| Crystal | System | Method | Remark | Result |
|---|---|---|---|---|
| bare ruthenium(0001) | reaction [C5H7O2]* + HfCp2Me2 → Me* + [C5H7O2]Hf(C5H5)2Me* (HfCp2Me2 = bis(cyclopentadienyl)dimethylhafnium) at a full inhibitor layer of acetylacetone (enol) (bound by Hacac → C5H7O2* + ½ H2; 2.5 per nm²), 1.57 nm² supercell | rev-vdW-DF2//r2SCAN+rVV10 | not checked against measurements; other bonds change too | transition-state energy (relative to the separated reactants) 0.20 eV; activation barrier (from the adsorbed state) 1.01 eV; reaction energy (from the separated reactants to the adsorbed products) -1.34 eV |
| amorphous SiO2 surface bearing 4.1 OH groups per nm² | reaction O-H* + Mo(MeCp)(CO)2(NO) → O-Mo(CO)2(NO)* + MeCpH (Mo(MeCp)(CO)2(NO) = dicarbonyl(methylcyclopentadienyl)(nitrosyl)molybdenum) at a full inhibitor layer of (dimethylamino)trimethylsilane (bound by SiMe3(NMe2) + H* → SiC3H9* + C2H7N; 2.8 per nm²), less one molecule per cell,, 1.45 nm² supercell | r2SCAN+rVV10 | not checked against measurements; one patch of a glass that a learned potential made; the slab has a lower form | reaction energy (from the separated reactants to the separated products) 0.84 eV |
| bare Cu(111) | reaction [C6H6N]* + Hf(MeCp)2Me2 → Me* + [C6H6N]Hf(MeCp)2Me (Hf(MeCp)2Me2 = dimethylbis(methylcyclopentadienyl)hafnium) at a full inhibitor layer of aniline (bound by aniline → C6H6N* + ½ H2; 5.4 per nm²), 1.48 nm² cell, gas at 10 Pa | transition-state theory on rev-vdW-DF2//r2SCAN+rVV10 | not checked against measurements; a surface atom is drawn up, over an unknown barrier; the separated products may be too high; with estimated vibrations | Arrhenius activation energy of desorption of the gaseous product (250 °C) 1.10 eV; log10 of the rate constant of desorption of the gaseous product in s⁻¹ (250 °C) 8.4 |
| bare cubic TaN(100), distorted | MoCl5 adsorbed on a full inhibitor layer of (dimethylamino)trimethylsilane (bound by SiMe3(NMe2) → SiC5H14N* + ½ H2; 1.9 per nm²), less one molecule per cell,, 1.54 nm² cell, gas at 10 Pa | transition-state theory on rev-vdW-DF2//r2SCAN+rVV10 | not checked against measurements; its electronic state is in doubt; the ideal slab's distortion is peculiar to this cell; with estimated vibrations | log10 of the equilibrium fractional coverage by the intact molecule, ignoring reactions (400 °C) 0.0 |
| hydroxylated monoclinic HfO2(-111), with 2.3 terminal OH and 2.3 bridging OH per nm² | reaction Hf(NEtMe)4 → Hf(NEtMe)3* + NEtMe* (with further changes of bonds; Hf(NEtMe)4 = tetrakis(ethylmethylamido)hafnium), 1.31 nm² cell, gas at 10 Pa | transition-state theory on r2SCAN+rVV10 | this method missed its lab check on sticking probabilities; crowded by its periodic images; with estimated vibrations | log10 of the prefactor of the reaction from the adsorbed state in s⁻¹ (250 °C) 12.2; log10 of the rate constant of the reaction from the adsorbed state in s⁻¹ (250 °C) 5.3 |
| Cu2O(100) with 5.6 bridging OH per nm² (a model of copper's native oxide), carrying the product of O-H* + Ru(dmpd)2 → O-Ru(dmpd)* + Hdmpd | reaction Ru(dmpd)* + H2 → RuH(dmpd)* + H* (with that H on an atom that held the fragment), 1.43 nm² cell | r2SCAN+rVV10 | an unconfirmed saddle; the precursor's own reaction is doubtful; the reference surface relaxed to a lower form | H-O distance at the transition state (a bond that the reaction forms) 1.93 Å; Ru-H distance at the transition state (a bond that the reaction forms) 1.89 Å; H-H distance at the transition state (a bond that the reaction breaks) 0.81 Å; lower bound on the transition state's imaginary frequency 53 cm-1 |
| bare W(110) | reaction Hf(NMe2)4 → Hf(NMe2)3* + NMe2* (Hf(NMe2)4 = tetrakis(dimethylamido)hafnium) at a full inhibitor layer of octylphosphonic acid (bound by OctPO3H2 → PC8H18O3* + ½ H2; 5.4 per nm²), less one molecule per cell,, 1.48 nm² cell, gas at 10 Pa | transition-state theory on r2SCAN+rVV10 | not checked against measurements; a surface atom is drawn up, over an unknown barrier; from a constrained structure, not a true saddle; the inhibitors move aside, over an unknown barrier; the reference layer relaxed to a lower form; with estimated vibrations | log10 of the prefactor of the reaction from the adsorbed state in s⁻¹ (250 °C) 8.2; log10 of the rate constant of the reaction from the adsorbed state in s⁻¹ (250 °C) -87.8 |
| bare NiSi(010), in the setting Pnma, whose b is the shortest axis | reaction Ru(EtCp)2 → Ru(EtCp)* + EtCp* (Ru(EtCp)2 = bis(ethylcyclopentadienyl)ruthenium), 1.13 nm² cell | optB88-vdW//r2SCAN+rVV10 | r2SCAN+rVV10 missed its lab check on barriers; a higher saddle may lie on the way; crowded by its periodic images; the slab has a lower form | transition-state energy (relative to the separated reactants) -1.61 eV |
| clean (100)-oriented TiN surface | H2O adsorbed on a full inhibitor layer of butylphosphonic acid (bound by BuPO3H2 → PC4H10O3* + ½ H2; 5.6 per nm²), 1.78 nm² supercell | transition-state theory on rev-vdW-DF2//r2SCAN+rVV10 | r2SCAN+rVV10 missed its lab check on layers' densities and losses; its electronic state is in doubt | log10 of the rate constant of molecular desorption in s⁻¹ (350 °C) 13.1; log10 of the rate constant of molecular desorption in s⁻¹ (450 °C) 13.1 |
| bare iridium(111) | reaction HfCl4 → HfCl3* + Cl* at a full inhibitor layer of (dimethylamino)trimethylsilane (bound by SiMe3(NMe2) → SiC5H14N* + ½ H2; 1.9 per nm²), less one molecule per cell,, 1.59 nm² supercell | r2SCAN+rVV10 | - | Bader charge of the reacting Ir atom at the transition state 0.13 e; Bader charge of the reacting Hf atom at the transition state 2.25 e; Bader charge of the reacting Cl atom at the transition state -0.51 e |
| Si(100)-(2×1), with one H on each dimer atom, carrying the product of Mo(C6H6)2 → Mo(C6H6)* + C6H6 | H2 adsorbed, 1.18 nm² supercell | transition-state theory on HSE06-D3(BJ)//r2SCAN+rVV10 | not checked against measurements; a bond of the adsorbed molecule is much longer than in the gas; the precursor's own reaction is doubtful | Arrhenius activation energy of molecular desorption (250 °C) 0.76 eV; log10 of the rate constant of molecular desorption in s⁻¹ (150 °C) 6.5; log10 of the rate constant of molecular desorption in s⁻¹ (250 °C) 8.3; log10 of the rate constant of molecular desorption in s⁻¹ (350 °C) 9.4; log10 of the rate constant of molecular desorption in s⁻¹ (450 °C) 10.3 |
| hydroxylated monoclinic ZrO2(-111), with 4.5 bridging OH per nm², carrying the product of Ru(C6H6)(chd) → Ru(C6H6)* + chd | reaction Ru(C6H6)* + H2 → RuH(C6H6·H)*, 1.33 nm² periodic slab, gas held at 10 Pa | transition-state theory on optB88-vdW//r2SCAN+rVV10 | not checked against measurements; a lower path may exist; the path runs on past a lower product; the product can fall back, so it assumes a further step that takes 1 s; with estimated vibrations | log10 of the net rate per site in s⁻¹, ignoring competing reactions (150 °C) -11.9; log10 of the net rate per site in s⁻¹, ignoring competing reactions (250 °C) -11.8; log10 of the net rate per site in s⁻¹, ignoring competing reactions (350 °C) -11.7; log10 of the net rate per site in s⁻¹, ignoring competing reactions (450 °C) -11.7 |
| hydroxylated h-La2O3(0001) with 10.0 OH nm⁻² | reaction [C6H6N]* + HfCl4 → Cl* + [C6H6N]HfCl3 at a full inhibitor layer of aniline (bound by aniline + OH* → C6H6N* + H2O; 3.3 per nm²), 1.20 nm² supercell | r2SCAN+rVV10 | not checked against measurements; from a constrained structure, not a true saddle; the constraint may raise the top; the products lie above the transition state; the slab has a lower form; the surface has many forms, and lower ones may exist | transition-state energy (relative to the separated reactants) -0.49 eV |
| bare cobalt(0001) | reaction Ru(EtCp)2 → Ru(EtCp)* + EtCp* (Ru(EtCp)2 = bis(ethylcyclopentadienyl)ruthenium) at a full inhibitor layer of trimethoxy(propyl)silane (bound by Si(nPr)(OMe)3 → SiC6H15O3* + ½ H2; 1.4 per nm²), less one molecule per cell,, 1.47 nm² supercell | rev-vdW-DF2//r2SCAN+rVV10 | not checked against measurements; from a constrained structure, not a true saddle | transition-state energy (relative to the separated reactants) 0.61 eV; shift of the transition-state energy by the inhibitor (inhibited less uninhibited surface, each at its best site) 0.99 eV |
| GaN(0001) with a mixed 3:1 OH:H2O termination, one group on every top Ga atom | reaction Mo(CO)6 → Mo(CO)5* + CO, 1.05 nm² periodic slab, gas held at 10 Pa | transition-state theory on rev-vdW-DF2//r2SCAN+rVV10 | this method missed its lab check on sticking probabilities; the polar slab has an unscreened field; the slab has a lower form | log10 of the net rate per site in s⁻¹, ignoring competing reactions (150 °C) -14.1; log10 of the net rate per site in s⁻¹, ignoring competing reactions (250 °C) -11.4; log10 of the net rate per site in s⁻¹, ignoring competing reactions (350 °C) -9.5; log10 of the net rate per site in s⁻¹, ignoring competing reactions (450 °C) -8.2 |
| amorphous Si2N2O with 1.7 NH2, 3.4 OH and 3.4 NH per nm² | reaction O-H* + Ru(dmbd)(CO)3 → O-Ru(CO)3(dmbd·H)* (Ru(dmbd)(CO)3 = tricarbonyl(2,3-dimethylbutadiene)ruthenium), 1.18 nm² cell, gas at 10 Pa | transition-state theory on HSE06-D3(BJ)//r2SCAN+rVV10 | r2SCAN+rVV10 missed its lab check on sticking probabilities; its edge-sharing tetrahedra may be unusually reactive; one patch of a glass that a learned potential made; the product can fall back, so it assumes a further step that takes 1 s; the slab has a lower form; with estimated vibrations | log10 of the net rate per site in s⁻¹, ignoring competing reactions (150 °C) -16.7; log10 of the net rate per site in s⁻¹, ignoring competing reactions (250 °C) -13.8; log10 of the net rate per site in s⁻¹, ignoring competing reactions (350 °C) -12.3; log10 of the net rate per site in s⁻¹, ignoring competing reactions (450 °C) -12.5 |
| amorphous MoO3 with 4.1 OH per nm² (a model of molybdenum's native oxide) | reaction O-H* + MoO2Cl2 → O-MoO2Cl* + HCl at a full inhibitor layer of ethanol (bound by EtOH + OH* → C2H5O* + H2O; 3.4 per nm²), 1.46 nm² cell | r2SCAN+rVV10 | not checked against measurements; one patch of a glass that a learned potential made | reaction energy (from the separated reactants to the adsorbed products) 0.08 eV |
| Ge(100)-(2×1) with two H per dimer, one on each dimer atom | reaction MoOCl4 → MoOCl3* + Cl*, 1.28 nm² supercell | optB88-vdW//r2SCAN+rVV10 | not checked against measurements | reaction energy (from the separated reactants to the adsorbed products) -0.29 eV |
| a-Al2O3/O-Ru(C6H6)(chd·H)* with 7.2 OH nm⁻², formed via O-H* + Ru(C6H6)(chd) → O-Ru(C6H6)(chd·H)* | reaction Ru(C6H6)(chd·H)* + H2 → RuH(C6H6)* + chd·H2, 1.11 nm² supercell | ωB97M-V//r2SCAN+rVV10 | not checked against measurements; one patch of a glass that a learned potential made; the slab has a lower form | reaction energy (from the separated reactants to the adsorbed products) 0.52 eV; reaction energy (from the separated reactants to the separated products) 1.31 eV; desorption energy of the gaseous product 0.80 eV |
| bare (001) face of TiSi2 in the C54 structure (Strukturbericht notation) | reaction C6H6N* + H2O → aniline + OH* at a full inhibitor layer of aniline (bound by aniline → C6H6N* + H*; 4.5 per nm²), 1.57 nm² supercell | RPBE//r2SCAN+rVV10 | r2SCAN+rVV10 missed its lab check on layers' densities and losses; the slab has a lower form | reaction energy (from the separated reactants to the adsorbed products) -0.01 eV; reaction energy (from the separated reactants to the separated products) -0.55 eV; desorption energy of the gaseous product -0.54 eV |
| wurtzite CoO(0001) with 5.7 bridging OH per nm² (a model of cobalt's native oxide) | tricarbonyl(trimethylenemethane)ruthenium adsorbed on a full inhibitor layer of butanethiol (bound by BuSH + OH* → C4H9S* + H2O; 5.7 per nm²), less one molecule per cell,, 1.40 nm² cell | r2SCAN+rVV10 | not checked against measurements | molecular adsorption energy (negative if bound) -0.51 eV |
| bare platinum(111) | tetrakis(dimethylamido)hafnium adsorbed on a full inhibitor layer of butylphosphonic acid (bound by BuPO3H2 → PC4H10O3* + ½ H2; 4.8 per nm²), less one molecule per cell,, 1.67 nm² supercell | transition-state theory on rev-vdW-DF2//r2SCAN+rVV10 | not checked against measurements; the reference layer relaxed to a lower form; with estimated vibrations | Arrhenius activation energy of molecular desorption (250 °C) 1.21 eV; log10 of the rate constant of molecular desorption in s⁻¹ (150 °C) 8.6; log10 of the rate constant of molecular desorption in s⁻¹ (250 °C) 11.3 |
| 4H-SiC(0001) surface with one OH group bonded to each topmost Si | reaction O-H* + HfCp(NMe2)3 → O-Hf(NMe2)3* + CpH (HfCp(NMe2)3 = (cyclopentadienyl)tris(dimethylamido)hafnium), 0.98 nm² supercell | r2SCAN+rVV10 | on the hexagonally stacked one of this polytype's two terraces; the saddle may be that of another motion | Bader charge of the reacting O atom at the transition state -1.58 e; Bader charge of the reacting H atom at the transition state 0.18 e; Bader charge of the reacting Hf atom at the transition state 2.37 e |
| a-Si3N4 with 4.3 NH2/nm² and 4.3 NH/nm² | reaction [C6H5O]* + HfCl4 → Cl* + [C6H5O]HfCl3 at a full inhibitor layer of phenol (bound by phenol → C6H5O* + H*; 1.7 per nm²), 1.16 nm² supercell | r2SCAN+rVV10 | not checked against measurements; its edge-sharing tetrahedra may be unusually reactive; one patch of a glass that a learned potential made; the slab has a lower form | transition-state energy (relative to the separated reactants) 0.13 eV; activation barrier (from the adsorbed state) 2.10 eV; reaction energy (from the separated reactants to the adsorbed products) -0.69 eV; reaction energy (from the separated reactants to the separated products) 0.44 eV |
| disordered RuO2 layer on Ru(0001), with 3.8 OH per nm² (a model of ruthenium's native oxide) | bis(ethylcyclopentadienyl)ruthenium adsorbed, 1.57 nm² supercell | transition-state theory on optB88-vdW//r2SCAN+rVV10 | not checked against measurements; its electronic state is in doubt; one patch of a glass that a learned potential made | Arrhenius activation energy of molecular desorption (250 °C) 1.20 eV; log10 of the rate constant of molecular desorption in s⁻¹ (150 °C) 3.1; log10 of the rate constant of molecular desorption in s⁻¹ (250 °C) 5.8; log10 of the rate constant of molecular desorption in s⁻¹ (350 °C) 7.7; log10 of the rate constant of molecular desorption in s⁻¹ (450 °C) 9.0 |
| pristine W-terminated WC(0001) surface | reaction Hf(NEtMe)4 → Hf(NEtMe)3* + NEtMe* (Hf(NEtMe)4 = tetrakis(ethylmethylamido)hafnium), 0.88 nm² supercell | optB88-vdW//r2SCAN+rVV10 | r2SCAN+rVV10 missed its lab check on barriers; crowded by its periodic images | transition-state energy (relative to the separated reactants) -2.72 eV |
| bare β-Mo2N(001) | (dimethylamino)trimethylsilane adsorbed, 1.44 nm² supercell | r2SCAN+rVV10 | not checked against measurements; r2SCAN+rVV10's magnetism here may be an artefact; the slab has a lower form | molecular adsorption energy (negative if bound) -1.63 eV |
| bare molybdenum(110) | reaction [C4H7O]* + MoF6 → F* + [C4H7O]MoF5* at a full inhibitor layer of butanal (bound by butanal → C4H7O* + ½ H2; 5.9 per nm²), 1.54 nm² periodic slab, gas held at 10 Pa | transition-state theory on r2SCAN+rVV10 | not checked against measurements; each molecule is taken to wait as the bound ion; from a constrained structure, not a true saddle; other bonds change too; the adsorbed precursor is ionized, so this holds only at about one per cell; the product can fall back, so it assumes a further step that takes 1 s; the top may be a constrained point on the way into the layer; with estimated vibrations | log10 of the net rate per site in s⁻¹, ignoring competing reactions (250 °C) -5.9; log10 of the net rate per site in s⁻¹, ignoring competing reactions (400 °C) -4.9; log10 of the net rate per site in s⁻¹, ignoring competing reactions (550 °C) -5.8 |